First-principles data

## InGaZnO4 (R3m) with Se on 11.1% of the Ga sites (1.4×10²¹ cm⁻³), crystal with Ga and Zn in separate layers, periodic array of neutral dopants, at the undoped r2SCAN lattice, site symmetry m
r²SCAN results
remark: not checked against measurements; the cell's shape limits the site symmetry; another form is close in energy, and other methods may prefer it
average first-shell distance around selenium: 2.090 Å
shortest bond length around Se: 1.951 Å
maximum Se–ligand bond length: 2.457 Å
Se displacement from the substitutional site: 0.42 Å
avg. NN bond length of the replaced host atom (undoped): 1.932 Å